Relaxed structures from a DFT study of interstitial N near the interface of SiO2 on Si3N4

They can include metastable forms and reference structures, such as a clean host or a free molecule. Learned potentials proposed many of the starting structures, and made any amorphous part.

A periodic cell (H11N82O75Si97, charge -1), relaxed in r2SCAN:
265
Lattice="11.3 0 0 0 11.3 0 0.0291 0.0511 25.4063" pbc="T T T"
O 6.298 10.139 0.125
Si 6.868 8.619 0.237
N 1.786 6.465 0.326
Si 3.212 9.73 0.297
O 10.498 10.59 0.312
O 8.993 5.901 0.375
N 10.714 7.862 0.414
Si 9.629 2.254 0.677
O 4.985 5.924 0.788
N 4.183 8.364 0.805
O 11.086 2.945 0.91
N 1.669 9.268 0.857
Si 1.152 2.01 1.051
Si 6.118 4.805 1.086
N 3.775 11.148 1.069
N 8.308 3.106 1.286
Si 3.474 3.827 1.316
Si 5.508 10.916 1.269
Si 10.006 6.621 1.413
N 6.268 1.045 1.596
O 2.555 2.534 1.66
N 5.085 3.515 1.715
N 9.257 0.868 1.812
N 6.627 7.966 1.823
Si 10.615 11.128 1.878
N 11.2 5.508 1.994
Si 1.522 6.131 1.952
Si 7.774 1.602 2.067
N 0.67 0.882 2.208
N 2.711 4.96 2.319
N 7.104 5.287 2.431
Si 5.028 8.418 2.37
Si 1.302 9.193 2.56
Si 5.516 2.158 2.712
Si 8.035 3.898 2.801
N 10.977 9.767 2.839
N 5.204 10.06 2.785
N 9.148 7.118 2.898
H 10.264 9.052 2.944
Si 3.752 11.025 2.87
Si 7.392 6.932 2.959
N 1.474 7.543 3.054
N 7.072 2.549 3.401
Si 10.975 4.625 3.457
H 3.62 6.893 3.473
N 2.378 10.188 3.49
N 4.301 1.27 3.602
N 0.873 3.432 3.729
N 9.484 3.857 3.738
N 4.405 7.49 3.684
Si 0.703 1.701 3.825
Si 2.382 4.246 3.842
H 9.726 1.903 4.102
N 10.454 1.287 4.43
Si 9.655 6.731 4.545
N 11.159 6.006 4.635
N 6.823 7.391 4.58
N 2.422 5.678 4.711
Si 1.345 6.926 4.713
N 1.961 1.148 4.881
N 3.433 3.528 4.979
Si 3.532 1.862 5.089
N 8.433 5.567 5.116
Si 1.892 10.723 5.086
H 7.405 2.455 5.229
Si 5.24 7.211 5.165
Si 9.018 4.029 5.464
N 0.322 10.426 5.654
Si 10.276 0.332 5.78
Si 7.78 6.856 5.934
N 9.264 7.791 5.853
N 8.067 2.711 5.97
Si 3.302 4.995 5.958
N 4.863 5.673 6.02
N 1.847 7.72 6.184
N 3.09 10.152 6.2
N 8.921 10.697 6.276
H 10.851 4.995 6.387
H 5.585 10.645 6.386
N 4.232 1.512 6.618
N 5.066 8.284 6.553
N 10.162 4.302 6.656
Si 3.35 8.538 6.777
Si 9.299 9.102 6.899
Si 4.32 11.122 6.932
N 10.74 0.883 7.304
N 2.254 5.187 7.343
N 6.994 6.572 7.408
Si 0.357 10.668 7.362
Si 5.777 5.281 7.455
Si 7.458 2.498 7.566
N 6.053 3.557 7.632
Si 1.812 6.812 7.725
N 7.709 9.179 7.76
Si 8.001 10.918 7.767
N 6.809 0.867 7.897
Si 6.332 8.164 7.863
N 10.755 9.329 7.949
N 1.636 0.218 8.116
Si 4.646 2.547 8.052
N 0.556 3.182 8.292
Si 10.234 3.807 8.257
N 3.15 7.72 8.301
Si 0.544 1.516 8.417
N 8.912 2.724 8.535
Si 1.966 4.059 8.609
N 4.233 10.842 8.662
N 3.2 2.989 8.758
N 4.879 5.584 8.859
N 0.546 7.006 8.898
Si 5.67 0.387 9.219
N 8.869 11.2 9.225
Si 0.245 8.653 9.298
Si 4.291 7.078 9.431
Si 2.606 10.994 9.411
N 5.613 8.207 9.47
Si 9.414 1.491 9.636
N 5.118 1.877 9.642
H 5.092 4.943 9.621
N 10.191 4.903 9.572
N 1.706 9.57 9.868
N 11.1 1.279 9.985
N 1.702 4.93 10.085
H 9.335 4.913 10.106
Si 0.231 5.785 10.152
N 6.457 10.706 10.344
Si 3.642 2.285 10.479
N 2.409 0.992 10.621
Si 8.052 11.213 10.725
N 10.912 8.731 10.891
Si 5.857 9.193 10.87
N 3.829 6.642 11.017
H 8.803 7.102 11.013
N 8.479 1.598 11.058
N 3.806 3.77 11.242
Si 2.913 5.159 11.279
Si 0.715 0.89 11.372
Si 1.187 9.247 11.474
Si 9.988 7.569 11.747
N 11.176 6.282 11.802
O 7.03 8.79 11.956
N 4.482 9.264 11.976
N 4.008 2.649 12.275
Si 3.768 7.719 12.339
N 0.98 10.705 12.298
N 8.726 10.749 12.267
N 2.029 8.052 12.441
Si 9.161 1.153 12.547
N 10.851 1.631 12.632
O 2.234 5.424 12.747
Si 1.152 6.619 12.92
O 5.584 4.649 13.049
Si 7.446 9.958 13.053
N 6.136 11.153 13.186
N 9.648 8.133 13.322
Si 4.646 10.315 13.404
Si 4.714 3.355 13.622
H 10.201 8.953 13.552
O 3.266 11.131 13.642
O 8.217 1.56 13.822
O 7.48 6.693 13.804
N 4.679 7.069 13.754
Si 1.693 10.756 13.841
Si 6.013 5.936 13.912
Si 6.7 1.114 14.239
Si 0.187 1.935 14.173
O 1.302 3.094 14.245
O 5.741 2.362 14.376
O 0.819 6.853 14.509
Si 8.43 7.855 14.482
O 0.913 0.574 14.677
N 7.59 9.342 14.666
O 1.441 9.43 14.712
O 3.69 3.776 14.886
N 4.882 9.549 14.965
O 10.375 2.295 15.282
Si 4.512 7.916 15.252
O 6.26 5.211 15.357
Si 1.5 8.002 15.448
Si 2.291 3.286 15.529
O 6.656 0.358 15.685
Si 6.361 10.055 15.725
O 3.029 7.635 15.808
O 9.103 7.635 15.938
O 2.419 1.843 16.332
O 5.585 7.394 16.381
O 1.522 4.341 16.554
Si 6.303 5.978 16.761
Si 10.293 1.99 16.858
O 10.438 5.686 16.887
O 0.801 8.174 16.894
O 8.779 1.565 17.155
O 0.077 0.888 17.308
Si 9.271 6.734 17.264
O 6.183 9.802 17.339
Si 1.685 0.835 17.414
O 7.77 6.115 17.449
Si 0.208 4.633 17.488
O 1.98 10.511 17.492
O 10.653 3.292 17.725
O 5.423 5.093 17.75
Si 1.213 9.197 18.098
O 4.652 2.746 18.38
Si 7.971 1.754 18.528
O 7.245 3.204 18.573
Si 5.854 10.703 18.648
O 6.866 0.632 18.692
Si 5.773 3.868 18.725
O 9.671 7.492 18.66
O 11.098 9.676 18.737
O 4.402 0.111 18.774
O 2.251 1.473 18.802
O 0.593 5.169 18.954
Si 3.827 1.583 19.151
O 2.08 8.346 19.205
Si 9.982 8.823 19.545
O 9.04 1.483 19.706
O 8.566 9.56 19.788
O 6.033 9.821 20.005
O 5.734 4.576 20.177
O 3.847 6.535 20.216
Si 0.754 4.971 20.545
Si 2.52 7.445 20.498
O 3.943 2.076 20.689
O 1.849 3.789 20.724
Si 7.39 9.823 20.889
O 1.349 6.421 21.014
Si 4.849 5.579 21.084
O 10.615 8.723 21.053
Si 8.979 0.979 21.238
O 10.665 4.541 21.324
Si 3.144 3.214 21.511
O 7.687 11.308 21.523
O 10.26 0.055 21.586
O 2.912 8.454 21.716
O 8.964 2.396 22.033
O 4 4.516 21.977
O 5.812 6.505 21.973
O 7.306 8.685 22.038
Si 10.851 9.949 22.123
O 1.131 10.255 22.348
Si 10.045 3.531 22.475
O 2.664 2.432 22.816
Si 6.821 7.375 22.882
O 11.284 2.646 22.997
Si 2.199 9.199 22.952
O 8.101 6.457 23.283
O 10.136 9.465 23.485
Si 1.407 2.91 23.678
O 9.335 4.299 23.719
O 1.444 4.595 23.736
O 1.277 8.14 23.773
O 3.671 6.537 23.991
O 3.227 9.824 24.05
N 6.11 7.77 24.389
Si 8.332 5.343 24.451
Si 2.532 5.493 24.564
H 9.522 1.813 24.716
O 1.504 1.847 24.9
O 6.91 4.759 25.02
Si 4.694 7.163 25.127
Si 9.959 9.268 25.076
O 3.353 4.229 25.169
O 8.438 8.882 25.332
Si 1.07 7.987 25.367

A periodic cell (H11N82O75Si97, charge -1), relaxed in r2SCAN:
265
Lattice="11.3 0 0 0 11.3 0 0.0291 0.0511 25.4063" pbc="T T T"
O 6.296 10.145 0.106
Si 6.859 8.619 0.207
N 1.789 6.478 0.322
Si 3.205 9.745 0.281
O 10.489 10.591 0.326
O 8.991 5.903 0.365
N 10.711 7.874 0.412
Si 9.638 2.257 0.685
O 4.973 5.938 0.791
N 4.181 8.377 0.783
O 11.093 2.95 0.929
N 1.669 9.28 0.859
Si 1.157 2.012 1.062
Si 6.108 4.82 1.088
N 3.778 11.158 1.062
N 8.312 3.109 1.282
Si 3.474 3.834 1.315
Si 5.513 10.924 1.253
Si 10.009 6.626 1.394
N 6.274 1.051 1.595
O 2.559 2.542 1.674
N 5.084 3.526 1.721
N 9.266 0.878 1.835
N 6.627 7.969 1.8
Si 1.528 6.144 1.946
Si 10.618 11.131 1.887
N 11.207 5.519 1.984
Si 7.779 1.608 2.068
N 0.676 0.885 2.222
N 2.714 4.972 2.319
Si 5.031 8.424 2.346
N 7.106 5.297 2.428
Si 1.31 9.204 2.561
Si 5.523 2.167 2.708
Si 8.041 3.908 2.792
N 5.212 10.064 2.771
Si 7.402 6.945 2.936
N 9.157 7.127 2.881
H 10.277 9.051 2.934
N 10.986 9.773 2.854
Si 3.763 11.03 2.862
N 1.487 7.554 3.053
N 7.077 2.56 3.401
Si 10.987 4.632 3.441
H 3.642 6.889 3.463
N 2.392 10.195 3.493
N 4.314 1.273 3.607
N 0.885 3.442 3.734
N 9.498 3.865 3.723
N 4.417 7.501 3.67
Si 0.715 1.711 3.83
Si 2.391 4.258 3.839
H 9.73 1.879 4.104
N 10.476 1.3 4.454
Si 9.674 6.744 4.521
N 11.176 6.015 4.622
N 6.846 7.409 4.562
N 2.436 5.689 4.712
Si 1.361 6.938 4.708
N 1.976 1.159 4.889
N 3.45 3.54 4.975
Si 3.543 1.875 5.083
N 8.455 5.579 5.101
Si 5.263 7.232 5.143
Si 1.914 10.732 5.086
H 7.446 2.463 5.206
Si 9.048 4.043 5.448
N 0.354 10.429 5.67
Si 10.31 0.33 5.792
N 9.292 7.806 5.834
Si 3.33 5.011 5.944
Si 7.808 6.875 5.909
N 8.106 2.717 5.95
N 4.892 5.686 5.998
N 1.871 7.729 6.185
N 3.108 10.165 6.21
N 8.953 10.7 6.279
H 10.863 5.033 6.371
H 5.596 10.681 6.39
N 5.095 8.299 6.536
N 4.23 1.54 6.635
N 10.188 4.327 6.646
Si 3.381 8.546 6.772
Si 9.332 9.103 6.897
Si 4.328 11.142 6.942
N 10.773 0.872 7.32
N 2.291 5.202 7.342
Si 5.822 5.294 7.416
N 7.031 6.581 7.383
Si 0.398 10.663 7.38
Si 7.509 2.503 7.545
N 6.103 3.568 7.608
Si 1.845 6.826 7.726
Si 6.364 8.166 7.85
N 7.74 9.182 7.755
Si 8.034 10.921 7.767
N 6.842 0.884 7.891
Si 4.712 2.569 8.029
N 10.798 9.312 7.953
N 1.672 0.233 8.146
N 0.606 3.177 8.247
Si 10.277 3.815 8.239
N 3.191 7.721 8.294
Si 0.566 1.515 8.426
N 8.957 2.732 8.512
Si 1.98 4.083 8.593
N 4.26 10.865 8.67
N 3.285 3.091 8.789
N 4.928 5.575 8.825
N 0.612 6.987 8.935
Si 5.708 0.396 9.21
N 8.917 11.215 9.21
Si 0.282 8.643 9.315
Si 4.326 7.056 9.417
N 5.648 8.187 9.45
Si 2.644 11.001 9.438
Si 9.45 1.508 9.63
N 5.146 1.895 9.64
N 10.244 4.886 9.573
H 5.275 5.01 9.595
N 1.745 9.579 9.873
N 11.139 1.311 10
N 1.731 4.844 10.122
H 9.381 4.902 10.098
Si 0.271 5.765 10.192
Si 3.629 2.352 10.349
N 6.509 10.693 10.289
N 2.478 1.047 10.658
Si 8.093 11.224 10.707
Si 5.9 9.184 10.839
N 10.948 8.736 10.9
N 8.504 1.62 11.035
N 3.865 6.552 10.988
H 8.818 7.138 11.074
Si 2.961 5.064 11.298
Si 0.708 0.917 11.42
N 3.854 3.597 11.531
Si 1.225 9.251 11.48
N 11.182 6.291 11.814
Si 10.011 7.603 11.791
O 7.075 8.789 11.922
N 4.486 9.228 11.878
N 8.758 10.777 12.243
Si 3.807 7.674 12.288
N 1.009 10.717 12.291
N 2.072 8.035 12.405
Si 9.165 1.19 12.547
O 6.007 4.881 12.611
N 10.866 1.653 12.666
O 2.22 5.41 12.699
Si 1.179 6.617 12.91
Si 4.879 3.705 12.969
Si 7.477 9.973 13.016
N 6.126 11.09 13.03
O 5.634 2.339 13.323
Si 4.641 10.274 13.307
N 9.708 8.232 13.36
H 10.275 9.056 13.537
O 3.287 11.133 13.555
N 4.756 7.068 13.658
O 8.138 1.597 13.754
Si 6.157 6.002 13.78
O 7.563 6.861 13.833
Si 1.728 10.751 13.848
Si 6.554 1.192 13.941
Si 0.219 1.927 14.235
O 4.044 4.297 14.203
O 1.355 3.049 14.34
O 0.85 6.849 14.488
Si 8.487 8.004 14.549
O 0.905 0.524 14.683
O 1.517 9.406 14.697
N 7.629 9.503 14.672
N 4.891 9.529 14.861
O 6.38 5.175 15.175
Si 4.568 7.885 15.171
O 10.355 2.201 15.316
O 6.348 0.572 15.45
N 3.939 3.368 15.398
Si 1.559 7.974 15.435
Si 6.291 10.224 15.615
Si 2.322 3.169 15.712
O 3.092 7.596 15.745
O 9.115 7.746 16.015
O 5.654 7.352 16.268
O 2.254 1.711 16.509
Si 6.317 5.894 16.61
O 1.383 4.212 16.658
Si 10.193 1.929 16.895
O 10.406 5.686 16.872
O 0.845 8.112 16.873
O 8.669 1.476 17.135
O 6.136 9.964 17.223
O 7.759 6.048 17.346
Si 9.235 6.716 17.259
O 11.234 0.833 17.456
Si 0.082 4.569 17.526
Si 1.544 0.762 17.587
O 5.394 5.06 17.6
O 1.891 10.456 17.584
O 10.438 3.274 17.741
Si 1.157 9.112 18.117
O 4.505 2.749 18.396
Si 7.881 1.761 18.506
O 7.141 3.195 18.483
Si 5.663 3.858 18.62
Si 5.776 10.731 18.61
O 9.58 7.399 18.71
O 11.019 9.563 18.711
O 4.316 0.103 18.764
O 6.772 0.658 18.753
O 2.132 1.383 18.981
O 0.443 5.11 19.005
Si 3.732 1.563 19.183
O 2.01 8.278 19.236
Si 9.908 8.751 19.55
O 8.948 1.532 19.703
O 8.513 9.531 19.756
O 5.981 9.781 19.922
O 5.662 4.593 20.069
O 3.801 6.519 20.231
Si 2.468 7.402 20.526
Si 0.698 4.929 20.574
O 3.927 2.043 20.722
O 1.82 3.769 20.749
Si 7.323 9.799 20.833
Si 4.825 5.551 21.05
O 1.304 6.376 21.048
O 10.545 8.691 21.062
Si 8.912 0.961 21.21
O 10.624 4.498 21.376
Si 3.127 3.194 21.518
O 7.626 11.277 21.485
O 10.203 11.333 21.531
O 2.874 8.433 21.726
O 4.001 4.488 21.969
O 5.805 6.452 21.956
O 7.245 8.663 21.992
O 8.928 2.342 22.071
Si 10.803 9.942 22.093
O 1.087 10.247 22.313
Si 10.006 3.481 22.506
O 2.647 2.429 22.837
Si 6.798 7.351 22.85
Si 2.163 9.211 22.936
O 11.254 2.613 23.041
O 8.088 6.451 23.275
O 10.114 9.493 23.484
Si 1.386 2.897 23.691
O 9.296 4.262 23.745
O 1.418 4.582 23.761
O 1.251 8.158 23.776
O 3.658 6.531 23.982
O 3.191 9.847 24.036
Si 8.316 5.34 24.446
N 6.097 7.765 24.366
Si 2.519 5.489 24.56
H 9.538 1.793 24.734
O 1.504 1.837 24.918
O 6.894 4.768 25.027
Si 4.683 7.164 25.11
Si 9.95 9.277 25.069
O 3.35 4.234 25.172
O 8.432 8.878 25.323
Si 1.067 7.999 25.366

A periodic cell (H11N82O75Si97, charge -1), relaxed in r2SCAN:
265
Lattice="11.3 0 0 0 11.3 0 0.0291 0.0511 25.4063" pbc="T T T"
O 6.294 10.151 0.126
Si 6.86 8.63 0.234
N 1.785 6.476 0.332
Si 3.201 9.74 0.292
O 10.492 10.594 0.304
O 8.984 5.911 0.364
N 10.707 7.869 0.413
Si 9.622 2.262 0.678
O 4.98 5.937 0.791
N 4.176 8.377 0.803
O 11.078 2.954 0.92
N 1.662 9.275 0.858
Si 1.144 2.018 1.049
Si 6.111 4.814 1.086
N 3.768 11.157 1.069
N 8.299 3.112 1.286
Si 3.468 3.836 1.317
Si 5.501 10.926 1.268
Si 10 6.624 1.404
N 6.26 1.054 1.602
O 2.55 2.542 1.657
N 5.078 3.525 1.72
N 9.251 0.874 1.811
N 6.621 7.975 1.822
Si 10.609 11.132 1.87
N 11.197 5.513 1.989
Si 1.519 6.14 1.956
Si 7.768 1.609 2.068
N 0.666 0.886 2.205
N 2.706 4.968 2.327
N 7.101 5.294 2.43
Si 5.022 8.427 2.368
Si 1.295 9.199 2.561
Si 5.511 2.168 2.718
Si 8.032 3.905 2.803
N 10.97 9.773 2.834
N 5.198 10.069 2.785
N 9.146 7.118 2.894
H 10.258 9.058 2.942
Si 3.746 11.032 2.87
Si 7.39 6.938 2.952
N 1.472 7.55 3.063
N 7.069 2.557 3.405
Si 10.977 4.623 3.447
H 3.62 6.899 3.474
N 2.374 10.193 3.488
N 4.296 1.277 3.614
N 0.875 3.432 3.73
N 9.489 3.854 3.731
N 4.406 7.495 3.684
Si 0.702 1.699 3.825
Si 2.38 4.252 3.849
H 9.72 1.879 4.096
N 10.458 1.281 4.434
Si 9.659 6.726 4.537
N 11.164 6.002 4.63
N 6.829 7.386 4.579
N 2.422 5.682 4.723
Si 1.344 6.931 4.723
N 1.956 1.145 4.889
N 3.428 3.532 4.989
Si 3.522 1.867 5.099
N 8.443 5.556 5.117
Si 1.893 10.716 5.088
H 7.423 2.458 5.218
Si 5.245 7.213 5.161
Si 9.041 4.022 5.463
N 0.323 10.401 5.646
Si 10.283 0.312 5.775
N 9.273 7.782 5.847
Si 7.79 6.85 5.926
N 8.086 2.703 5.961
Si 3.305 4.999 5.964
N 4.871 5.668 6.016
N 1.85 7.715 6.205
N 3.101 10.141 6.192
H 5.588 10.68 6.345
N 8.926 10.677 6.267
H 10.873 4.99 6.381
N 5.073 8.28 6.551
N 4.205 1.529 6.65
N 10.192 4.291 6.655
Si 3.361 8.53 6.79
Si 9.304 9.083 6.903
Si 4.324 11.124 6.922
N 10.748 0.857 7.3
N 2.264 5.186 7.36
Si 5.799 5.272 7.436
N 7.009 6.559 7.399
Si 0.356 10.631 7.356
Si 7.491 2.487 7.558
N 6.085 3.547 7.637
Si 1.821 6.811 7.746
N 7.706 9.162 7.746
Si 7.997 10.9 7.751
N 6.814 0.868 7.899
Si 6.335 8.143 7.864
N 10.767 9.289 7.956
N 1.65 0.185 8.08
Si 4.693 2.548 8.068
N 0.615 3.146 8.274
Si 10.282 3.78 8.253
N 3.171 7.698 8.315
Si 0.563 1.478 8.409
N 8.947 2.708 8.516
Si 1.98 4.074 8.632
N 4.248 10.826 8.644
N 3.29 3.098 8.834
N 4.906 5.554 8.846
N 0.582 6.979 8.949
Si 5.678 0.366 9.22
N 8.892 11.169 9.187
Si 0.257 8.636 9.329
Si 4.303 7.029 9.448
Si 2.616 10.963 9.376
N 5.62 8.165 9.464
Si 9.43 1.458 9.608
N 10.263 4.844 9.592
H 5.242 4.975 9.608
N 5.106 1.852 9.676
N 1.713 9.566 9.863
N 11.115 1.249 9.97
H 9.389 4.892 10.095
N 1.753 4.864 10.153
Si 0.282 5.747 10.204
N 6.485 10.658 10.292
Si 3.569 2.29 10.391
N 2.407 0.996 10.529
Si 8.076 11.167 10.687
H 8.858 7.087 10.946
N 10.94 8.743 10.931
Si 5.874 9.159 10.854
N 8.471 1.562 11.009
N 3.89 6.53 11.04
Si 0.734 0.889 11.368
Si 2.983 5.025 11.371
Si 1.228 9.268 11.492
N 3.656 3.465 11.642
Si 9.998 7.557 11.747
N 11.193 6.275 11.825
O 7.064 8.74 11.909
N 4.488 9.245 11.933
N 8.773 10.709 12.215
Si 3.793 7.685 12.322
N 1.11 10.744 12.306
N 2.065 8.032 12.376
Si 9.16 1.122 12.497
N 10.84 1.604 12.594
O 2.243 5.42 12.78
Si 1.188 6.638 12.914
O 3.384 1.519 13.004
O 5.373 4.61 12.971
Si 7.495 9.911 13.006
N 6.207 11.097 13.052
Si 4.368 3.163 13.3
N 9.556 8.077 13.311
Si 4.682 10.374 13.329
H 10.159 8.83 13.629
N 3.46 0.238 13.726
O 8.205 1.548 13.746
N 4.645 7.054 13.74
O 5.682 2.349 13.837
O 7.369 6.622 13.84
Si 5.888 5.81 13.885
Si 1.834 10.902 13.861
Si 6.653 1.132 14.048
Si 0.104 1.908 14.162
O 1.132 3.134 14.263
O 0.866 6.977 14.485
Si 8.322 7.806 14.471
N 7.552 9.346 14.638
O 0.846 0.561 14.683
O 3.574 3.663 14.702
O 1.783 9.504 14.662
N 4.846 9.567 14.885
O 10.255 2.208 15.245
Si 4.542 7.926 15.216
O 6.122 5.113 15.349
Si 1.614 8.089 15.423
O 6.534 0.452 15.537
Si 2.214 3.28 15.473
Si 6.306 10.132 15.643
O 3.093 7.622 15.87
O 9.046 7.648 15.914
O 2.341 1.867 16.317
O 5.67 7.413 16.304
O 1.532 4.374 16.524
Si 6.294 5.954 16.703
Si 10.225 1.996 16.833
O 10.481 5.758 16.841
O 0.815 8.298 16.81
O 8.717 1.584 17.165
Si 9.253 6.733 17.218
O 0.02 0.925 17.335
O 6.134 9.908 17.265
Si 1.63 0.888 17.427
Si 0.204 4.66 17.437
O 7.787 6.028 17.356
O 1.949 10.576 17.531
O 10.599 3.343 17.619
O 5.412 5.174 17.781
Si 1.185 9.244 18.082
O 4.619 2.806 18.364
Si 7.926 1.796 18.54
O 7.213 3.25 18.587
O 9.615 7.492 18.63
Si 5.806 10.754 18.609
O 6.815 0.682 18.707
Si 5.742 3.922 18.727
O 11.052 9.677 18.713
O 4.357 0.165 18.754
O 2.214 1.551 18.798
O 0.564 5.144 18.93
Si 3.793 1.641 19.133
O 2.035 8.362 19.182
Si 9.937 8.822 19.517
O 9.005 1.518 19.71
O 8.527 9.569 19.76
O 5.994 9.839 19.948
O 5.693 4.597 20.194
O 3.804 6.553 20.211
Si 0.716 4.976 20.522
Si 2.473 7.461 20.476
O 3.925 2.116 20.677
O 1.816 3.806 20.731
Si 7.342 9.837 20.848
O 1.298 6.436 20.981
O 10.57 8.728 21.03
Si 4.806 5.605 21.088
Si 8.94 0.987 21.233
O 10.63 4.542 21.306
Si 3.117 3.239 21.509
O 7.643 11.317 21.497
O 10.216 0.056 21.579
O 2.869 8.465 21.701
O 8.936 2.394 22.048
O 3.955 4.547 21.988
O 5.77 6.528 21.978
O 7.257 8.703 22.007
Si 10.811 9.947 22.105
O 1.09 10.256 22.341
Si 10.019 3.537 22.466
O 2.643 2.444 22.811
Si 6.793 7.396 22.869
Si 2.168 9.209 22.943
O 11.263 2.663 22.995
O 8.075 6.477 23.271
O 10.11 9.459 23.476
Si 1.387 2.922 23.674
O 9.313 4.317 23.707
O 1.428 4.605 23.748
O 1.26 8.145 23.774
O 3.66 6.549 23.994
O 3.2 9.834 24.044
Si 8.314 5.362 24.438
N 6.097 7.787 24.387
Si 2.524 5.501 24.566
H 9.52 1.824 24.716
O 1.487 1.859 24.897
O 6.899 4.771 25.018
Si 4.685 7.173 25.126
Si 9.949 9.272 25.069
O 3.349 4.241 25.173
O 8.431 8.888 25.338
Si 1.063 7.993 25.368
